First-principles data

At the r2SCAN on r2SCAN+rVV10 geometries level, a surface Hf atom (bonded to 6 O, and to O of the adsorbate; 1.8 Å below the adsorbate-free surface's top heavy atom) beside intact adsorbed tBuCOOH on hydroxyl-covered monoclinic HfO₂(-111) with OH densities of 2.3 nm⁻² (terminal) and 2.3 nm⁻² (bridging) (surface concentration Γ = 0.76 nm⁻²) (remark: at best metastable, as a reacted form is lower) shows a Bader charge of Hf (ground state) of 2.69 e and a Bader charge of Hf (with the core hole, counting its charge) of 2.83 e.